DFT results

## the gas-phase dissociative electron attachment e⁻ + ReMe4 → ReMe3 + CH3⁻
B2GP-PLYP-D3(BJ)//ωB97X-D3(BJ) results
remark: not checked against measurements
thermodynamic energy threshold E_thr at 0 K: 2.76 eV

## gas-phase dissociative electron attachment e⁻ + nPrCHO → nPr⁻ + HCO, parent molecule: butanal
CCSD(T)//ωB97X-D3(BJ) results
remark: not checked against measurements
thermodynamic energy threshold E_thr at 0 K: 3.55 eV

## the gas-phase dissociative ionization e⁻ + Zn(Me-amd)2 → Zn(Me-amd)⁺ + Me-amd + 2 e⁻, Me-amd: N,N'-dimethylacetamidinato
ωB97M-V//ωB97X-D3(BJ) results
remark: not checked against measurements
thermodynamic energy threshold E_thr at 0 K: 10.24 eV

## gas-phase electron-impact dissociative ionization e + SiCl3(NH3) → SiCl3⁺ + NH3 + 2e
ωB97M-V//ωB97X-D3(BJ) results
remark: not checked against measurements
thermodynamic energy threshold E_thr at 0 K: 8.09 eV

## the gas-phase dissociative electron attachment e⁻ + GaCl3(OH2) → GaCl2(OH2)⁻ (as loosely held pieces) + Cl
r2SCAN-D4//ωB97X-D3(BJ) results
remark: not checked against measurements
thermodynamic energy threshold E_thr at 0 K: 1.45 eV

## electron-induced dipolar dissociation of gaseous MnO(OH) into O⁻ and Mn(OH)⁺
r2SCAN-D4//ωB97X-D3(BJ) results
remark: not checked against measurements
thermodynamic energy threshold E_thr at 0 K: 10.52 eV

## the gas-phase dissociative ionization e⁻ + AcOtBu → (CH3)3COCO⁺ (as loosely held pieces) + CH3 + 2 e⁻, parent molecule: tert-butyl acetate
ωB97M-V//ωB97X-D3(BJ) results
thermodynamic energy threshold E_thr at 0 K: 9.58 eV

## gas-phase dissociative ionization e⁻ + tBu → Me2C=CH2 + H⁺ + 2 e⁻, parent molecule: tert-butyl radical
B2GP-PLYP-D3(BJ)//ωB97X-D3(BJ) results
remark: not checked against measurements
thermodynamic energy threshold E_thr at 0 K: 15.06 eV

## the gas-phase dissociative ionization e⁻ + GaMe2(OH) → GaMe(OH) + CH3⁺ + 2 e⁻
CCSD(T)//ωB97X-D3(BJ) results
remark: not checked against measurements
thermodynamic energy threshold E_thr at 0 K: 13.02 eV

## gas-phase dissociative electron attachment e⁻ + (SiMeCl2)2 → SiMeCl2⁻ + SiMeCl2, parent molecule: 1,1,2,2-tetrachloro-1,2-dimethyldisilane
ωB97M-V//ωB97X-D3(BJ) results
remark: not checked against measurements
thermodynamic energy threshold E_thr at 0 K: 1.16 eV

## dissociative electron ionisation of an isolated WF2(NH2) molecule giving neutral WF(NH2), F⁺ and 2 outgoing electrons
CCSD(T)//ωB97X-D3(BJ) results
remark: not checked against measurements; a ground state's spin is unsure
thermodynamic energy threshold E_thr at 0 K: 23.07 eV

## gas-phase dissociative ionization e⁻ + RhMe(CO)2 → RhMe(CO) + CO⁺ + 2 e⁻
B2GP-PLYP-D3(BJ)//ωB97X-D3(BJ) results
remark: not checked against measurements
thermodynamic energy threshold E_thr at 0 K: 15.57 eV

## the gas-phase ion-pair formation e⁻ + IrS2 → IrS⁺ + S⁻ + e⁻
PBE0-D3(BJ)//ωB97X-D3(BJ) results
remark: not checked against measurements
thermodynamic energy threshold E_thr at 0 K: 10.76 eV

## dissociative ionization of gaseous ReBr by electron impact to form Re⁺ + Br + 2 e⁻
PBE0-D3(BJ)//ωB97X-D3(BJ) results
remark: not checked against measurements; a ground state's spin is unsure
thermodynamic energy threshold E_thr at 0 K: 10.39 eV

## the gas-phase dissociative electron attachment e⁻ + Hmmp → (CH3)2COH⁻ + CH2OMe, parent molecule: 1-methoxy-2-methyl-2-propanol
ωB97M-V//ωB97X-D3(BJ) results
remark: not checked against measurements
thermodynamic energy threshold E_thr at 0 K: 3.62 eV

## dissociative electron ionisation of an isolated IO2 molecule giving neutral IO, O⁺ and 2 outgoing electrons
r2SCAN-D4//ωB97X-D3(BJ) results
remark: not checked against measurements
thermodynamic energy threshold E_thr at 0 K: 16.35 eV